Compound  Space group  Case  Method  Result
tetragonal Ag₄Au₂TaNbS₈  P-4m2, No. 115  -2% biaxial strain in the (001) plane  r2SCAN+SOC  calculated VBM–CBM gap 1.48 eV
Hg6S3Se2Te  P-4m2  -  r2SCAN  atomic volume 28.7 A^3/atom